Calculated properties

m-Hf0.5Zr0.5O2 (-111) slab in vacuum (P21/c, 6 cation layers), Hf and Zr in alternate planes, bare, doped with 1 La for Hf and 1 F for O per 44 Å² cell, dopants in the second cation layer | r²SCAN+rVV10 (remark: this method missed its lab check) | segregation energy relative to the film center (negative if favorable): -0.044 eV per La